Calculated properties

Formula	Space group	System	Functional	Remark	Result
4H-SiC	P63mc	Se on C's site, 4H polytype, charge +1, spin 1/2, on the hexagonal site of C, about Cs symmetry, nucleus: Si with 4 C at 1.88 to 1.90 Å, 2.68 Å from the atom with the most spin	DD-PBE0 on HSE06 geometries	-	net spin on the atom (in its Voronoi cell) 0.054 electrons
m-HfO2	-	lithium interstitial paired with hafnium-site yttrium (Li_i–Y_Hf), charge -1, spin 1/2, about C1 symmetry, nucleus: Hf with 7 O at 2.05 to 2.26 Å, 5.62 Å from the atom with the most spin	HSE06	this charge is never the stable one	net spin on the atom (in its Voronoi cell) 0.010 electrons; net s spin on the atom (in its PAW sphere) 0.001 electrons; net d spin on the atom (in its PAW sphere) 0.010 electrons
monoclinic ZrO2	P21/c	Os on Zr's site, charge 0, spin 1, about C1 symmetry, nucleus: Zr with 7 O at 2.05 to 2.26 Å, 3.19 Å from the atom with the most spin	HSE06	-	net spin on the atom (in its Voronoi cell) 0.002 electrons; net s spin on the atom (in its PAW sphere) 0.003 electrons; net p spin on the atom (in its PAW sphere) 0.001 electrons
GaP	-	hydrogen interstitial paired with gallium-site zinc (H_i–Zn_Ga), charge -1, spin 1/2, about Cs symmetry, nucleus: Ga with 4 P at 2.36 Å, 3.89 Å from the atom with the most spin	r2SCAN on HSE06 geometries	this charge is never the stable one	net spin on the atom (in its Voronoi cell) 0.019 electrons
hexagonal La2O3	P-3m1	Cr on La's site, charge -1, spin 2, about C1 symmetry, nucleus: La with 7 O at 2.34 to 2.80 Å, 4.03 Å from the atom with the most spin	HSE06	-	net spin on the atom (in its Voronoi cell) 0.004 electrons; net d spin on the atom (in its PAW sphere) 0.003 electrons; net f spin on the atom (in its PAW sphere) 0.001 electrons
HfO4Zr	Pc	hafnium-site platinum (Pt_Hf), polar orthorhombic phase, Hf and Zr in alternate (001) planes, charge +1, spin 1/2, about C1 symmetry, nucleus: Hf with 7 O at 2.01 to 2.43 Å, 2.43 Å from the atom with the most spin	r2SCAN on HSE06 geometries	-	net spin on the atom (in its Voronoi cell) -0.004 electrons
Si	-	gold substitutional paired with an aluminum substitutional (Au_Si–Al_Si), charge 0, spin 1, about C3v symmetry, nucleus: Au with 3 Si at 2.42 Å and 1 Al at 2.56 Å, part of the defect and with the most spin	HSE06	the ground state is unsure	net spin on the atom (in its Voronoi cell) 0.312 electrons; net s spin on the atom (in its PAW sphere) -0.009 electrons; net p spin on the atom (in its PAW sphere) 0.163 electrons; net d spin on the atom (in its PAW sphere) 0.054 electrons
Ge	-	cobalt substitutional (Co_Ge), at the measured lattice, charge -1, spin 1, about C3v symmetry, nucleus: Ge with 4 Ge at 2.45 to 2.47 Å, 3.97 Å from the atom with the most spin, mean of 3 alike	PBEsol on HSE06 geometries	a mean over unlike nuclei or directions; sensitive to the k-mesh	net spin on the atom (in its Voronoi cell) 0.008 electrons
zinc-blende GaAs	F-43m	Mg on Ga's site next to a vacancy of As, charge +1, spin 1/2, about C3v symmetry, nucleus: Ga with 4 As at 2.45 to 2.46 Å, 7.8 Å from the atom with the most spin, mean of 6 alike	r2SCAN on HSE06 geometries	this charge is never the stable one; not fully relaxed	net spin on the atom (in its Voronoi cell) 0.002 electrons
rutile (O2Ti)	-	titanium-site cobalt (Co_Ti), charge +1, spin 1, about C1 symmetry, nucleus: Co with 6 O at 1.81 to 1.92 Å, part of the defect, 1.81 Å from the atom with the most spin	PBEsol on HSE06 geometries	this charge is never the stable one	net spin on the atom (in its Voronoi cell) 0.857 electrons
tetragonal rutile O2Sn	-	hydrogen interstitial paired with tin-site indium (H_i–In_Sn), charge +1, spin 1/2, about C1 symmetry, nucleus: Sn with 6 O at 2.04 to 2.09 Å, 4.91 Å from the atom with the most spin	r2SCAN on HSE06 geometries	-	net spin on the atom (in its Voronoi cell) 0.000 electrons
zinc blende GeSi	-	silicon-site nickel (Ni_Si), an ordered alloy, charge +1, spin 1/2, about C3v symmetry, nucleus: Si with 4 Ge at 2.40 Å, 7.84 Å from the atom with the most spin, mean of 3 alike	HSE06	sensitive to the k-mesh	net spin on the atom (in its Voronoi cell) 0.009 electrons; net s spin on the atom (in its PAW sphere) 0.001 electrons; net p spin on the atom (in its PAW sphere) 0.003 electrons
wurtzite AlN	P63mc	S on N's site next to a vacancy of N, charge -1, spin 1/2, about C1 symmetry, nucleus: S with 4 Al at 2.21 to 2.33 Å, part of the defect, 3.46 Å from the atom with the most spin	r2SCAN on HSE06 geometries	-	net spin on the atom (in its Voronoi cell) 0.015 electrons
cubic O3Y2	Ia-3	oxygen-site nitrogen paired with yttrium-site aluminum (N_O–Al_Y), charge 0, spin 1/2, on the Y site with 6 O at a mean 2.28 Å, about C1 symmetry, nucleus: Y with 5 O at 2.23 to 2.34 Å and 1 N at 2.46 Å, 2.46 Å from the atom with the most spin	r2SCAN on HSE06 geometries	-	net spin on the atom (in its Voronoi cell) -0.006 electrons
alpha-Al2O3	-	aluminum-site manganese (Mn_Al), charge 0, spin 2, about C1 symmetry, nucleus: Mn with 6 O at 1.88 to 2.08 Å, part of the defect and with the most spin	r2SCAN on HSE06 geometries	-	net spin on the atom (in its Voronoi cell) 3.683 electrons